Simulation summary

We ran r²SCAN on orthorhombic Au₁₄InAl (Amm2, #38) and found that its formation enthalpy is -0.07 eV/atom.

We ran r²SCAN on monoclinic CsRuAgH₆ (Cm, #8) and found that its formation enthalpy is -0.07 eV/atom.

We ran r²SCAN on Ag2CrZr2S6 (P2/c) and found that its formation enthalpy is -1.16 eV/atom.

We ran r2SCAN+rVV10 on hexagonal CsYSe₂ (P6₃/mmc, #194) and found that its formation enthalpy is -2.05 eV/atom.

When orthorhombic TaPt₃ (Pmmn, #59) is calculated with r²SCAN, the formation enthalpy is -0.77 eV/atom.

We ran r²SCAN on hexagonal NbPtGe (P6̄2m, #189) and found that its formation enthalpy is -0.54 eV/atom.

When trigonal RbKTl₂Te₂ (P3̄m1, #164) is calculated with r2SCAN+rVV10, the formation enthalpy is -0.76 eV/atom.

We ran r2SCAN+U on triclinic Zn₂MnSbO₆ (P1, #1) and found that its formation enthalpy is -1.76 eV/atom.

When monoclinic NaLi₃ZnTeO₆ (C2, #5) is calculated with r²SCAN, the formation enthalpy is -1.82 eV/atom.

When orthorhombic Mg₂Pt₃Cu₂ (Cmmm, #65) is calculated with r²SCAN, the formation enthalpy is -0.50 eV/atom.

We ran r²SCAN on MgInSn2 (P4/mmm) and found that its formation enthalpy is 0.04 eV/atom.

We ran r²SCAN on monoclinic IrV₂Te₆ (C2/m, #12) and found that its formation enthalpy is -0.38 eV/atom.

We ran r²SCAN on Rh2CuAl (Fm-3m) and found that its formation enthalpy is -0.57 eV/atom.

We ran r²SCAN on tetragonal CrCo₃Ir₁₂ (P4/mmm, #123) and found that its formation enthalpy is -0.03 eV/atom.

We ran r²SCAN on monoclinic MnPtAu₆ (C2/m, #12) and found that its formation enthalpy is -0.10 eV/atom.

We ran r2SCAN+rVV10 on monoclinic C₈H₂₀ClLiO₈ (C2/c, #15) and found that its formation enthalpy is -0.40 eV/atom.

We ran r²SCAN on alpha-KNO₃ (Pnma, #62) and found that its formation enthalpy is -1.06 eV/atom. Experiment gives it a formation enthalpy of -494.5 kJ/mol (niter, 298 K).

We ran r²SCAN on orthorhombic Cr₂PdAu₈ (Immm, #71) and found that its formation enthalpy is -0.02 eV/atom.

When triclinic HgRu(SO₄)₂ (P1̄, #2) is calculated with r²SCAN, the formation enthalpy is -1.09 eV/atom.

We ran r²SCAN on Sc4MgC2S (P-6m2) and found that its formation enthalpy is -0.98 eV/atom.

We ran r2SCAN+rVV10 on tetragonal AgAuIn₂Se₄ (I4̄2m, #121) and found that its formation enthalpy is -0.41 eV/atom.

We ran r²SCAN on monoclinic PbLa₂F₈ (C2/m, #12) and found that its formation enthalpy is -3.95 eV/atom.

We ran r²SCAN on monoclinic Y₆CP₂Se₃ (C2/m, #12) and found that its formation enthalpy is -1.83 eV/atom.

When Cs2Ba(O2)2 (I-42d) is calculated with r²SCAN, the formation enthalpy is -1.55 eV/atom.